Computed values

B2 NiAl (space group Pm-3m) by LDA (VWN) (remark: doubtful: it includes the strain energy of another functional's geometry) -> ΔE relative to the CuPt-type structure -269.3 meV per atom